ordered Sn0.6Si0.3Ge0.1 (Imm2) by PET-OMAD-S (machine-learned potential) -> longitudinal speed of sound in a polycrystal 3.982 km/s, transverse speed of sound in a polycrystal 2.049 km/s, elastic Debye temperature 223.6 K
In5P2As3 (C2), (100) surface, 14.2 Å film by r²SCAN+SOC (remark: doubtful: it includes the strain energy of another functional's geometry) -> surface energy 0.93 J/m²
HfSnS2 (R-3m), (10-10) surface, 10.0 Å film by DFT-HSE06 (remark: doubtful: it includes the strain energy of another functional's geometry) -> surface energy 0.88 J/m²
BaCaSrFeO6 (I-4) by vdW-DF (remark: doubtful: it includes the strain energy of another functional's geometry) -> energy of mixing from Ba2SrFeO6 and Ca2SrFeO6 in the I4/m structure 17.02 meV/atom